Computed values

At the r2SCAN level, PuAu2Si2 (I4/mmm) shows a colour CIELAB (L*) of 75, a colour CIELAB (a*) of -1, a colour CIELAB (b*) of 1 and a colour CIELAB (C*) of 1.
According to r2SCAN, Li6PaO6 (R-3m) has a colour CIELAB (L*) of 28, a colour CIELAB (a*) of 6, a colour CIELAB (b*) of -10 and a colour CIELAB (C*) of 12.
At the r2SCAN level, orthorhombic Nb₂VRu₅ (Pbam) shows a colour CIELAB (L*) of 82, a colour CIELAB (a*) of -1, a colour CIELAB (b*) of -2 and a colour CIELAB (C*) of 2.
At the r2SCAN+rVV10 level, rhombohedral FrTlH (R-3m) shows a colour CIELAB (L*) of 67, a colour CIELAB (a*) of 3, a colour CIELAB (b*) of -2 and a colour CIELAB (C*) of 3.
According to r2SCAN, orthorhombic ErCo₃Si₂ (Imma) has a colour CIELAB (L*) of 75, a colour CIELAB (a*) of 3, a colour CIELAB (b*) of 5 and a colour CIELAB (C*) of 6.
According to r2SCAN, TiRu4Si3 (Pmmm) has a colour CIELAB (L*) of 75, a colour CIELAB (a*) of 0.00, a colour CIELAB (b*) of -1 and a colour CIELAB (C*) of 1.
At the r2SCAN level, cubic NiPS (P2₁3) shows a colour CIELAB (L*) of 71, a colour CIELAB (a*) of -1, a colour CIELAB (b*) of -5 and a colour CIELAB (C*) of 5.
According to r2SCAN, monoclinic RhPdGa₂ (C2/m) has a colour CIELAB (L*) of 76, a colour CIELAB (a*) of 0.00, a colour CIELAB (b*) of 5 and a colour CIELAB (C*) of 5.
At the r2SCAN level, monoclinic HfPd₂Zn₂ (C2/c) shows a colour CIELAB (L*) of 78, a colour CIELAB (a*) of 2, a colour CIELAB (b*) of 4 and a colour CIELAB (C*) of 5.
At the r2SCAN level, HfPd4Zn2Ga (P4/mmm) shows a colour CIELAB (L*) of 70, a colour CIELAB (a*) of 3, a colour CIELAB (b*) of -5 and a colour CIELAB (C*) of 6.
According to r2SCAN, orthorhombic Ti₂PdPt (Cmmm) has a colour CIELAB (L*) of 78, a colour CIELAB (a*) of 2, a colour CIELAB (b*) of 5 and a colour CIELAB (C*) of 6.
According to r2SCAN, rhombohedral Ca₃Pd₇Cu₂ (R-3m) has a colour CIELAB (L*) of 82, a colour CIELAB (a*) of 0.00, a colour CIELAB (b*) of 7 and a colour CIELAB (C*) of 7.
According to r2SCAN, cubic BaLaAl₄ (F-43m) has a colour CIELAB (L*) of 81, a colour CIELAB (a*) of -1, a colour CIELAB (b*) of 0.00 and a colour CIELAB (C*) of 1.
According to r2SCAN, hexagonal Ti₂BiN (P6₃/mmc) has a colour CIELAB (L*) of 78, a colour CIELAB (a*) of 5, a colour CIELAB (b*) of 0.00 and a colour CIELAB (C*) of 5.
According to r2SCAN, hexagonal Mg₄Zn₃ (P6/mmm) has a colour CIELAB (L*) of 94, a colour CIELAB (a*) of -1, a colour CIELAB (b*) of 1 and a colour CIELAB (C*) of 2.
At the r2SCAN+rVV10 level, monoclinic La₆AsSe₃S₂ (C2/m) shows a colour CIELAB (L*) of 45, a colour CIELAB (a*) of 5, a colour CIELAB (b*) of -11 and a colour CIELAB (C*) of 12.